Calculations on the recoil ejection of Ga(OH) from the surface of GaN(0001) with OH on three in four of the top Ga atoms and H2O on the rest (kick along the outward normal to the group Ga(OH) as a whole, which has 3 Ga-N bonds to the surface and whose Ga lies 2.34 Å below the highest atom, 1.05 nm² cell at 0 K) with r2SCAN molecular dynamics (remark: not checked against measurements) yield an estimated outward translational kinetic energy of emitted Ga(OH) far from the surface, given a recoil of 11.01 eV of 0.26 eV, an estimated outward translational kinetic energy of emitted Ga(OH) far from the surface, given a recoil of 11.35 eV of 0.90 eV and an estimated outward translational kinetic energy of emitted Ga(OH) far from the surface, given a recoil of 13.05 eV of 3.03 eV.